{"formula": "BaCa2Bi2", "sg": "Pnma", "xc": "r2SCAN+rVV10", "density [g/cm³]": 5.58, "cohesive energy [eV/atom]": 3.37}